{"formula": "bare Mo(110) substrate", "case": "ordered monolayer of the sulfonic acid C8H18O3S (R-SO3H → RSO3* + ½ H2, R = octyl), 3.58 molecules per nm², 1 per cell", "xc": "rev-vdW-DF2", "remark": "this kind of calculation missed its lab check; such changes were mostly too negative", "change in work function on coating [eV]": -2.73}